{"compound": "CaMg14Ta", "space_group": "P-6m2", "method": "PBEsol", "formation energy [eV/atom]": 0.13}